MgTaNbO6 [P-31c] by HSE06 hybrid DFT → calculated band gap 4.8 eV
HfPdZn2 [F-43m] by r2SCAN meta-GGA → mean interband ε2 from 800 to 2500 nm 31
In2SiTe [I-42d] by r²SCAN+rVV10 → electron density of states mass 0.066 m_e, effective density of conduction states at 300 K 4.2e+17 per cm³, distance to the next conduction band 0.47 eV, hole mass 0.37 m_e, hole density of states mass 1.0 m_e, effective density of valence states at 300 K 2.5e+19 per cm³
Cu2Mo(NH3)4(CN)8 [Fdd2] by HSE06 hybrid DFT → calculated least direct gap 2.97 eV
YCuTe2 [P3m1] by r²SCAN+rVV10 → gap slope with pressure -48.9 meV/GPa, calculated gap slope with log volume 2.80 eV, calculated least direct gap slope with log volume 1.67 eV, hydrostatic bulk modulus 57.2 GPa
Hf4Rh12P [Im-3m] by r2SCAN meta-GGA → plasma frequency 3.89 eV, rms Fermi velocity 3.37 ×10⁵ m/s, resistivity times mean free path 12.8 ×10⁻¹⁶ Ω m²
VZn6 [Fm-3m] by r2SCAN meta-GGA (remark: metallic, and in good metals electrons carry most of the heat) → bulk over shear modulus 2.13, longitudinal sound speed 4.67 km/s, transverse sound speed 2.51 km/s, mean sound speed 2.80 km/s, Debye temperature 334 K, minimum lattice thermal conductivity 0.87 W/(m K)
Pb2TcF8 [C2/m] by r2SCAN meta-GGA → electron density of states mass 18 m_e, effective density of conduction states at 300 K 1.9e+21 per cm³, distance to the next conduction band of its spin 0.15 eV, hole mass 38 m_e, hole density of states mass 16 m_e, effective density of valence states at 300 K 1.6e+21 per cm³
Ba2Pt6ZnAs [C2/m] by r2SCAN meta-GGA → absorption of a small sphere in water (400 to 700 nm) 15 μm²/μm³, absorption of a small sphere in water (700 to 1350 nm) 5.7 μm²/μm³
MgZr9In2 [P4/mmm] by r2SCAN meta-GGA → interband ε2 (0.5 eV) 72, interband ε2 (0.75 eV) 68, interband ε2 (1 eV) 50, interband ε2 (1.25 eV) 40, interband ε2 (1.5 eV) 30, interband ε2 (2 eV) 19
CrSiTe3 [R-3] by r²SCAN+rVV10 → mean electron mass 0.46 electron masses
La3Ni4Al7 [C2/m] by r2SCAN meta-GGA → states at the Fermi level per eV per atom of its element (La 5d) 0.63, states at the Fermi level per eV per atom of its element (La 4f) 0.068, states at the Fermi level per eV per atom of its element (Ni 3d) 0.37, states at the Fermi level per eV per atom of its element (Al 3p) 0.36